With r2SCAN+rVV10, we obtain for the band of the antisymmetric N-H stretch of weakly hydrogen-bonded NH2 bonded to Ga (one mode per cell) at the reacting site after the step N-H* + HfCl4 → N-HfCl3* + HCl on GaN(10-10) surface with each top-layer Ga capped by one NH2 and each top-layer N by one H (A_cell = 1.0 nm²) (remark: the product may have lower forms; rough for a hydrogen-bonded group) an anharmonic vibrational frequency in the Morse approximation of 3367 cm-1.